Within DFT (PBEsol), the (110) Ce$_{4}$N$_{2}$Se$_{3}$ surface (C2/c) (7.8 Å thick layer) is found to have a mean NN distance of 2.435 angstrom, a slab thickness between the outermost nuclei of 7.587 angstrom and a shortest interatomic contact of 2.108 angstrom.
the (11$\bar{2}$0) Cu$_{3}$Al$_{4}$ surface (R$\bar{3}$m) (7.0 Å thick layer) was studied in r2SCAN meta-GGA, where its mean NN distance equals 2.502 angstrom, its slab thickness between the outermost nuclei equals 5.692 angstrom and its shortest interatomic contact equals 2.448 angstrom.
the (11$\bar{2}$0) ordered Mg$_{0.25}$Cd$_{0.25}$Zn$_{0.5}$Te surface (P3m1) (6.6 Å thick layer) was studied in HSE06 hybrid DFT, where its mean NN distance equals 2.669 angstrom, its slab thickness between the outermost nuclei equals 5.058 angstrom and its shortest interatomic contact equals 2.582 angstrom.
Within r2SCAN meta-GGA, the (10$\bar{1}$1) Co$_{5}$Ge$_{3}$ surface (P6$_{3}$/mcm) (3.7 Å thick layer) is found to have a mean NN distance of 2.339 angstrom, a slab thickness between the outermost nuclei of 3.025 angstrom and a shortest interatomic contact of 2.287 angstrom.
the (010) ordered Hg$_{0.25}$Zn$_{0.75}$S$_{0.25}$Te$_{0.75}$ surface (Amm2) (12.7 Å thick layer) was studied in HSE06 hybrid DFT, where its mean NN distance equals 2.520 angstrom, its slab thickness between the outermost nuclei equals 13.21 angstrom and its shortest interatomic contact equals 2.340 angstrom.
the (010) Ti$_{2}$VSi$_{2}$Ge surface (Cmmm) (12.8 Å thick layer) was studied in r2SCAN meta-GGA, where its mean NN distance equals 2.558 angstrom, its slab thickness between the outermost nuclei equals 11.18 angstrom and its shortest interatomic contact equals 2.500 angstrom.
Within r2SCAN meta-GGA, the (001) Ag$_{4}$Cu$_{5}$ surface (P$\bar{1}$) (17.5 Å thick layer) is found to have a mean NN distance of 2.557 angstrom, a slab thickness between the outermost nuclei of 16.70 angstrom and a shortest interatomic contact of 2.449 angstrom.
the (100) Nb$_{4}$W$_{5}$ surface (I4/mmm) (4.8 Å thick layer) was studied in r2SCAN meta-GGA, where its mean NN distance equals 2.649 angstrom, its slab thickness between the outermost nuclei equals 2.859 angstrom and its shortest interatomic contact equals 2.588 angstrom.
Within r2SCAN+D3(BJ), a freestanding sheet of HfV$_{2}$SnS$_{8}$ (Pm) (1 layer thick) is found to have a mean NN distance of 2.413 angstrom, a vertical height h between the lowest and highest atoms of 3.030 angstrom, a length of lattice vector a of 3.483 angstrom and a b-axis lattice constant of 12.04 angstrom.
A freestanding sheet of ScSiTe$_{3}$ (P$\bar{3}$1m) (1 layer thick) was studied in HSE06+D3, where its mean NN distance equals 2.553 angstrom, its vertical height h between the lowest and highest atoms equals 3.730 angstrom and its length of lattice vector a equals 6.999 angstrom.
the (010) La$_{5}$Sn$_{2}$Ge surface (Pbam) (19.0 Å thick layer) was studied in r2SCAN meta-GGA, where its mean NN distance equals 3.127 angstrom, its slab thickness between the outermost nuclei equals 17.99 angstrom and its shortest interatomic contact equals 2.989 angstrom.
Within r2SCAN meta-GGA, the (110) V$_{4}$CrMn$_{3}$ surface (P4/mmm) (8.0 Å thick layer) is found to have a mean NN distance of 2.407 angstrom, a slab thickness between the outermost nuclei of 6.087 angstrom and a shortest interatomic contact of 2.344 angstrom.
Within r2SCAN meta-GGA, the (001) MgZn$_{2}$ surface (C2/c) (7.2 Å thick layer) is found to have a mean NN distance of 2.732 angstrom, a slab thickness between the outermost nuclei of 5.291 angstrom and a shortest interatomic contact of 2.713 angstrom.
The (100) surface of Ti2Se (C2/m) (13.7 Å film) was studied in r2SCAN meta-GGA, where its mean NN distance equals 2.599 angstrom, its slab thickness between the outermost nuclei equals 11.48 angstrom and its shortest interatomic contact equals 2.542 angstrom.
Within r2SCAN meta-GGA, the (110) ordered W$_{0.25}$Mo$_{0.75}$ surface (Fm$\bar{3}$m) (6.7 Å thick layer) is found to have a mean NN distance of 2.661 angstrom, a slab thickness between the outermost nuclei of 4.323 angstrom and a shortest interatomic contact of 2.643 angstrom.
the (001) IrNiO$_{4}$ surface (P2/c) (10.0 Å thick layer) was studied in r2SCAN meta-GGA, where its mean NN distance equals 1.879 angstrom, its slab thickness between the outermost nuclei equals 9.118 angstrom and its shortest interatomic contact equals 1.808 angstrom.